La₄Co₃FeO₁₂ (space group P1̄, #2) / r²SCAN+U / shear modulus G 78 GPa / Young modulus 202 GPa
CdBe4Te5 (space group I-4) / r²SCAN+rVV10 / shear modulus G 34 GPa / Young modulus 84 GPa
Gd₄As₃ (space group I4̄3d, #220) / r²SCAN+rVV10 / shear modulus G 45 GPa / Young modulus 113 GPa
Tm₂GeO₅ (space group Pnma, #62) / DFT (r2SCAN) / shear modulus G 86 GPa / Young modulus 220 GPa
Mg₁₇GaAl₁₁ (space group Cm, #8) / DFT (r2SCAN) / shear modulus G 27 GPa / Young modulus 69 GPa
Zr₂Ti₂N₃ (space group C2/m, #12) / DFT (r2SCAN) / shear modulus G 128 GPa / Young modulus 321 GPa
TbPt₂Cu₃ (space group P6/mmm, #191) / DFT (r2SCAN) / shear modulus G 62 GPa / Young modulus 164 GPa
In3AsTe3 (space group Cm) / r²SCAN+rVV10 / shear modulus G 18 GPa / Young modulus 45 GPa